Computed values

## clean a-InGaZnO4 slab, surface In atom (bonded to 4 O, and to O of the adsorbate; 1.2 Å below the adsorbate-free surface's top heavy atom) beside intact adsorbed RuO4, adsorbate coverage of 0.86 per nm²
r²SCAN ΔSCF on r²SCAN+rVV10 geometries results
remark: its lab check passed, but had no case like this; one small patch, and a learned potential made the glass; its calibration, in a metal, may not carry over
core-level In 3d5/2 binding energy (from the vacuum level of the adsorbate-free surface, calibrated to one measured line): 450.58 eV